Computed values

Crystal  Symmetry  Case  Theory  Remark  Result
wurtzite aluminium nitride  P6₃mc  (Y(Al) + Y(Al)) complex, charge -1, spin 1/2, about Cs symmetry, nucleus: Al with 4 N at 1.86 to 1.94 Å, 3.08 Å from the atom with the most spin  PBEsol on HSE06 geometries  the sign means little, as η is near 1  quadrupole coupling eQVzz/h of ²⁷Al -4.21 MHz
alpha-aluminium oxide  R3̄c  (La(Al) + La(Al)) complex, charge -1, spin 1/2, about C1 symmetry, nucleus: Al with 6 O at 1.79 to 2.08 Å, 2.98 Å from the atom with the most spin  r²SCAN on HSE06 geometries  -  quadrupole coupling eQVzz/h of ²⁷Al 5.86 MHz; net spin on the atom (in its Voronoi cell) 0.036 electrons